Calculated properties

PrRhNiGeSb (P4/nmm, No. 129) by PBEsol+DMFT -> largest paramagnetic-state d-shell local moment at long times 0.084 Bohr magnetons, largest instantaneous d-shell magnetic moment 1.175 Bohr magnetons, effective mass enhancement 1.118
SrPd2O6 (P-31m) by PBEsol+DMFT -> largest paramagnetic-state d-shell local moment at long times 0.137 Bohr magnetons, largest instantaneous d-shell magnetic moment 1.246 Bohr magnetons, effective mass enhancement 1.071
Mn₂B₂Ge (Cmmm, No. 65) by PBEsol+DMFT -> largest paramagnetic-state d-shell local moment at long times 0.771 Bohr magnetons, largest instantaneous d-shell magnetic moment 2.004 Bohr magnetons, effective mass enhancement 2.004
TiMnPt₂ (P4/mmm, No. 123) by PBEsol+DMFT -> largest paramagnetic-state d-shell local moment at long times 2.888 Bohr magnetons, largest instantaneous d-shell magnetic moment 3.242 Bohr magnetons